Calculated properties

formula & space group & system & functional & remark & result \\
\hline
HfN$_5$Ti$_2$Zr$_2$ & I4mm & neutral Ti on the Zr site (TiZr) (site 2 of 2), 50-atom supercell, elemental reference states & PET-OMAD-S (machine-learned potential) & - & formation energy 0.01 eV \\
C$_2$MoTa$_3$ & P3m1 & neutral Mo on the Ta site (MoTa) (site 1 of 3), 24-atom supercell, elemental reference states & DFT (r2SCAN) & - & formation energy 1.06 eV \\
ErK$_3$O$_8$V$_2$ & P$\bar{3}$m1 & Ti substitutional on vanadium (Ti$_{V}$), 25% Ti doping & DFT-PBEsol & - & lattice constant a 5.886 Å; lattice constant c 7.501 Å; mean distance from the doped site to its 4 nearest neighbours 1.807 Å; change in volume per atom 0.307 % \\
Hf$_4$N$_7$TiZr$_2$ & R3m & - & WC & doubtful: it includes the strain energy of another functional's geometry & formation energy -2.15 eV/atom \\
PtCu6 & R-3m & (10-11) surface, 10.4 Å film & optB88-vdW & - & density of states within about 0.2 eV of the Fermi level 0.336 states/eV per atom \\
(100) GeYZr surface & P4/nmm & 8.3 Å slab & hybrid DFT (HSE06) & - & density of states within about 0.2 eV of the Fermi level 0.757 states/eV per atom \\
Pd14CuBi & Amm2 & - & DFT (r2SCAN) & - & density of states within about 0.4 eV of the Fermi level 1.291 states/eV per atom \\
Au$_2$LaZn$_2$ & I4/mmm & - & DFT-PBEsol & - & density of states within about 0.4 eV of the Fermi level 0.549 states/eV per atom \\